Computed values

trigonal Ac2ClH2P in P-3m1 by r2SCAN meta-GGA => electron density of states mass 0.42 m_e, effective density of conduction states at 300 K 6.8e+18 per cm³, distance to the next conduction band 0.88 eV, hole mass 0.59 m_e, hole density of states mass 1.0 m_e, effective density of valence states at 300 K 2.6e+19 per cm³
La3Bi5O12 in I-43m by r2SCAN meta-GGA => electron density of states mass 8.2 m_e, effective density of conduction states at 300 K 5.9e+20 per cm³, distance to the next conduction band 0.02 eV, hole mass 6.6 m_e, hole density of states mass 12 m_e, effective density of valence states at 300 K 1e+21 per cm³